formula	space group	case	functional	result
RuAsO4	I41md	H dopant on an O site (next to 2 As and 1 Ru), 1 out of 16	AM05	mean density of states in a window of roughly ±0.4 eV centred on E_F 0.405 states/eV per atom
RuN2	Pnnm	C dopant on a N site, C doping level: 25%	HSE06 hybrid DFT	mean density of states in a window of roughly ±0.4 eV centred on E_F 0.276 states/eV per atom
AuVNb2	P4/mmm	(110) surface, t_film = 4.6 Å	r2SCAN meta-GGA	mean nearest-neighbor separation 2.537 Å; distance between the top and bottom atomic planes of the slab 2.358 Å; separation of the closest pair of atoms 2.438 Å
Ru2SrO6	P-31m	(11-20) surface, t_film = 10.5 Å	r2SCAN meta-GGA	ionization energy 5.16 eV
NbPd14Ag	P4/mmm	neutral Nb-on-Pd antisite (site 5 of 5), 32-atom cell, from the pure elements	DFT (PBEsol)	formation energy E_f -1.68 eV
Hf2Ge	I4/mcm	Ti dopant on a Hf site, 1 out of 16	SevenNet-0 (machine-learned potential)	substitutional energy 0.25 eV
Hg3CdMgTe5	Imm2	(010) surface, t_film = 9.2 Å	HSE06 hybrid DFT	calculated electronic band gap 1.64 eV
Zn2PtPd3	P4/mmm	-	HSE06 hybrid DFT	mean atomic volume 14.4 Å^3/atom